Simulation summary

With r²SCAN+rVV10, we obtain for Ag2HgGeSe2S2 (space group C2) a valence-band separation Ev1 − Ev2 of 0.03 eV.
With DFT (r2SCAN), we obtain for monoclinic Na2In2B2P4O18H2 (space group #14) a heat of formation of -2.28 eV atom⁻¹.
Calculations on monoclinic Sn4Pt2Rh (space group #12) with DFT (r2SCAN) yield a cell volume per atom of 21.1 Å³/atom.
With DFT (r2SCAN), we obtain for monoclinic Ga2CaTeO6 (space group #15) an energy above the convex hull of 84 meV/atom, a crystal binding energy relative to isolated atoms of 4.73 eV atom⁻¹, a ρ_calc of 4.97 g/cm^3 and a ΔHf (incl. SOC) of -2.020 eV atom⁻¹.
Calculations on monoclinic Sn4Ga2Ba3 (space group #12) with DFT (r2SCAN) yield a number of electrons in occupied 5p states per Ba atom of 6.0, a Ba 5p-band center vs. EF (occupied states) of -13.94 eV, a number of electrons in occupied 4s states per Ga atom of 1.3, a Ga 4s-band center vs. EF (occupied states) of -6.22 eV, a number of electrons in occupied 4p states per Ga atom of 2.5 and a Ga 4p-band center vs. EF (occupied states) of -2.60 eV.
With DFT (r2SCAN), we obtain for CuZn2WO6 (space group P21/c) an energy above the convex hull of 101 meV/atom, a crystal binding energy relative to isolated atoms of 4.85 eV atom⁻¹, a ρ_calc of 7.42 g/cm^3 and a ΔHf (incl. SOC) of -1.660 eV atom⁻¹.
Calculations on rhombohedral GaZn2SbO6 (space group #146) with DFT (r2SCAN) yield a G of 87.3 GPa, a Young's modulus E of 229 GPa, a Poisson's ratio σ of 0.31, a ρ_calc of 6.66 g/cm^3, a bulk modulus of 202 GPa and an elastic anisotropy (universal index) of 0.22.
Calculations on orthorhombic RhPO4 (space group #74) with DFT (r2SCAN) yield a rate of change of the band gap with pressure of 31.0 meV/GPa, a calculated ∂Eg/∂(ln V) of -3.85 eV, a calculated hydrostatic deformation potential of the lowest direct gap (dE/d ln V) of -3.83 eV and a bulk modulus of 124 GPa.
Calculations on monoclinic VTa2Ca2O8 (space group #15) with r²SCAN+U shifted to the HSE06 gap yield a long-wavelength limit of the optical refractive index n∞ of 2.08, an ε_inf of 4.33, a refractive index at 589 nm of 2.17, a long-wavelength birefringence of 0.072, a birefringence at 589 nm of 0.093 and a threshold energy for direct absorption of 1 per micrometer of 2.74 eV.
Calculations on tetragonal Mo3Nb (space group #123) with DFT (r2SCAN) yield a (ρλ)_max (worst transport axis) of 8.24 ×10⁻¹⁶ Ω m².
Calculations on Cs2SrV4O12 (space group P4/mmm) with DFT (r2SCAN) yield a mn* parallel to the (001) plane of 3.4 m0 and an electron effective mass along the c axis of 3.1 m0.
With DFT (r2SCAN), we obtain for La3Pt2Si2N3 (space group I4/mmm) an elastic tensor component C11 of 200 GPa, an elastic tensor component C12 of 105 GPa, an elastic tensor component C13 of 114 GPa, an elastic tensor component C33 of 326 GPa, an elastic tensor component C44 of 76.3 GPa and an elastic tensor component C66 of 65.9 GPa.